According to r2SCAN+rVV10, triclinic C28H40NiO2P2 in P-1 has a Pugh's ratio B/G of 2.06, a longitudinal elastic wave velocity (v_l) of 3.45 km/s, a transverse sound velocity of 1.87 km/s, a v_m of 2.09 km/s, a Debye characteristic temperature of 299 K and a κ_L,min of 0.92 W m-1 K-1.
According to r2SCAN+rVV10, monoclinic C10H11BrClNO3 in P2_1 has a Pugh's ratio B/G of 2.53, a longitudinal elastic wave velocity (v_l) of 3.54 km/s, a transverse sound velocity of 1.80 km/s, a v_m of 2.02 km/s, a Debye characteristic temperature of 280 K and a κ_L,min of 0.86 W m-1 K-1.
At the r2SCAN+rVV10 level, tetragonal (XeF2)(IF5) in I4/m shows a Pugh's ratio B/G of 1.81, a longitudinal elastic wave velocity (v_l) of 2.65 km/s, a transverse sound velocity of 1.50 km/s, a v_m of 1.67 km/s, a Debye characteristic temperature of 195 K and a κ_L,min of 0.49 W m-1 K-1.
At the r²SCAN level, orthorhombic YCoGa in Pnma (remark: metallic, and in good metals electrons carry most of the heat) shows a Pugh's ratio B/G of 1.67, a longitudinal elastic wave velocity (v_l) of 4.67 km/s, a transverse sound velocity of 2.70 km/s, a v_m of 2.99 km/s, a Debye characteristic temperature of 339 K and a κ_L,min of 0.81 W m-1 K-1.
According to r2SCAN+rVV10, triclinic C10H15N5O2 in P-1 has a Pugh's ratio B/G of 2.03, a longitudinal elastic wave velocity (v_l) of 3.78 km/s, a transverse sound velocity of 2.06 km/s, a v_m of 2.30 km/s, a Debye characteristic temperature of 335 K and a κ_L,min of 1.1 W m-1 K-1.
According to r²SCAN, WZ GaAs has a Pugh's ratio B/G of 1.53, a longitudinal elastic wave velocity (v_l) of 5.05 km/s, a transverse sound velocity of 2.99 km/s, a v_m of 3.31 km/s, a Debye characteristic temperature of 348 K and a κ_L,min of 0.76 W m-1 K-1. In the lab, GaAs (F-43m) shows a longitudinal speed of sound of 5.24 km/s and a transverse speed of sound of 3.35 km/s (single crystal, 300 K, piezoelectrically active shear mode). In the lab, GaAs (zincblende, F-43m) shows a Debye temperature of 355 K.
According to r2SCAN+rVV10, LaYS3 in P21/m has a Pugh's ratio B/G of 2.09, a longitudinal elastic wave velocity (v_l) of 5.31 km/s, a transverse sound velocity of 2.87 km/s, a v_m of 3.21 km/s, a Debye characteristic temperature of 327 K and a κ_L,min of 0.72 W m-1 K-1.
According to r2SCAN+rVV10, orthorhombic Ba2GaSnS5 in Cmc2_1 (remark: metallic, and in good metals electrons carry most of the heat) has a Pugh's ratio B/G of 2.48, a longitudinal elastic wave velocity (v_l) of 4.04 km/s, a transverse sound velocity of 2.07 km/s, a v_m of 2.32 km/s, a Debye characteristic temperature of 234 K and a κ_L,min of 0.52 W m-1 K-1.